Simulation summary

| Crystal | Symmetry | Method | Result |
|---|---|---|---|
| PtRhSr2N | No. 123 | r2SCAN | mean net atomic charge of Sr from Bader analysis 1.41 e; mean net atomic charge of Rh from Bader analysis -0.10 e; mean net atomic charge of Pt from Bader analysis -1.43 e; mean net atomic charge of N from Bader analysis -1.30 e |
| C2H8Cl2CuN4 | No. 15 | HSE06 | max. abs. magnetic moment per Cu atom (within atomic spheres) 0.66 μB |
| Nb12O33Se | No. 5 | r2SCAN | Vzz(Se) 3.38 ×10²¹ V/m²; ηQ(Se) 0.26 |
| In4Sr7Ba3 | No. 12 | r2SCAN | DOS at the Fermi level 0.67 per eV per atom |
| C13H10Cl2O3S | No. 2 | r2SCAN | electronic band gap at the r2SCAN level without SOC 3.93 eV |
| VCrFeGe | F-43m | r2SCAN | heat of formation -0.1 eV atom⁻¹ |
| Ag2RhMg4 | No. 166 | r2SCAN | reflectivity (450 nm) 64 %; reflectivity (550 nm) 67 %; reflectivity (633 nm) 68 %; reflectivity (650 nm) 67 % |
| CuY2KBr8 | No. 2 | r2SCAN+rVV10 | Vzz(K) 1.97 ×10²¹ V/m²; ηQ(K) 0.93; K quadrupolar coupling magnitude 2.88 MHz; max. NQR freq. (K) 1.63 MHz; Vzz(Y) -4.51 ×10²¹ V/m²; ηQ(Y) 0.75 |